Computed values

Mo3 S2 Se1 Te3 [Cm] (at p = 4 GPa) was studied in r²SCAN+D3(BJ), where its frequency of the lowest Γ-point optical mode (negative values denote imaginary frequencies) equals 84.57 cm⁻¹.